* brownmillerite-type Sr2In2O5, (100) in-plane biaxial strain of +1.2%: r2SCAN total energy per atom referenced to zero strain 2.277 meV per atom, mean in-plane stress (negative in compression) 1.933 GPa
* Mg3RuGa3Ge2 (#189): PBEsol lowest zone-center optical phonon frequency (negative if imaginary) 95.28 cm-1